We ran HISS on the (110) monoclinic Rb₃As₂ surface (C2/c) (18.9 Å thin film) (remark: doubtful: it includes the strain energy of another functional's geometry) and found that its specific surface energy is 0.15 J/m^2. When the (10-11) hexagonal PdAg₃ surface (P6₃/mmc) (10.1 Å thin film) is calculated with r²SCAN, the specific surface energy is 1.20 J/m^2.